CaYSe2 in P4/mmm by RPA@r2SCAN → formation energy from the elements -2.10 eV/atom
Au₂NiGa in #123 by HSE06 → formation energy from the elements -0.10 eV/atom